r2SCAN+rVV10 run on BiInSe₃ (Pnma) finished: CBM effective mass = 0.39 m₀
r2SCAN+rVV10 run on AgCaLaSe₂Te (Cmcm) finished: CBM effective mass = 0.91 m₀
r2SCAN run on La₂O₄Sr (Fd-3m) finished: CBM effective mass = 0.53 m₀
r2SCAN+rVV10 run on CeK₄La₃S₈ (R-3m) finished: CBM effective mass = 1.70 m₀
r2SCAN run on CaBeO2 (P3121) finished: CBM effective mass = 1.20 m₀
r2SCAN run on NaORb (P4/nmm) finished: CBM effective mass = 0.35 m₀
r2SCAN+U run on La3Cr2CmV2O12 (Pmm2) finished: CBM effective mass = 2.40 m₀
r2SCAN run on Li₂MgO₆Pt₂ (C2/m) finished: CBM effective mass = 2.40 m₀
r2SCAN run on Ca₂CeF₈ (C2/m) finished: CBM effective mass = 16.00 m₀
r2SCAN run on KO₁₂Sb₃Zn₄ (R3) finished: CBM effective mass = 0.30 m₀
r2SCAN+rVV10 run on GeSe₆Sn₄ (Cc) finished: CBM effective mass = 1.10 m₀
r2SCAN+rVV10 run on AgCdCl₃ (C2/m) finished: CBM effective mass = 0.34 m₀
r2SCAN+rVV10 run on ORb₄Se (Fddd) finished: CBM effective mass = 0.34 m₀
r2SCAN+U run on SrCo4O8 (C2/m) finished: CBM effective mass = 5.60 m₀
r2SCAN run on Hf₂Ru₃Sb₂ (R3m) finished: CBM effective mass = 2.80 m₀
r2SCAN run on B₂BaO₁₃S₃ (Pnma) finished: CBM effective mass = 0.61 m₀